Calculations on a neutral Ni-on-Cu antisite in LaYNiCu (Amm2) (24-atom cell, from the pure elements) with MACE-MPA-0 (machine-learned potential) yield a defect formation enthalpy ΔH_f of -0.38 eV.

Calculations on a neutral interstitial oxygen atom in Ta3WC3 (R3m) (28-atom supercell, referenced to the pure elements) with OFR2 (remark: doubtful: it includes the strain energy of another functional's geometry) yield a defect formation enthalpy ΔH_f of -2.82 eV.

With GGA-PBEsol, we obtain for a neutral gallium-on-arsenic antisite (next to 3 Al and 1 Ga) in GaAl7As4Sb4 (R3) (32-atom supercell, referenced to the pure elements) a defect formation enthalpy ΔH_f of 1.22 eV.

With r²SCAN, we obtain for a neutral gallium vacancy defect (site 1 of 4) in Sc2TiGa9 (P4/mmm) (24-atom supercell, referenced to the pure elements) (remark: doubtful) a defect formation enthalpy ΔH_f of 0.29 eV.